- Ba2IrN6 (space group Fm-3m, No. 225): DFT-LDA (remark: doubtful: it includes the strain energy of another functional's geometry) formation energy 0.55 eV/atom
- Sr2SOCl2 (space group C2, No. 5): HSE06+BSE binding energy of the lowest direct exciton 1.845 eV
- Ru3Ni2Cu (space group P3m1, No. 156): DFT (r2SCAN) mean distance to the nearest neighbour 2.532 Å, lattice constant a 2.647 Å, lattice constant c 12.31 Å, mean distance from the Ru site to its 12 nearest neighbours 2.608 Å
- InGaTeS (space group Pm, No. 6), Pm-type order, 0% pairs of dissimilar atoms: GW (G0W0 from PBEsol) theoretical band gap 0.89 eV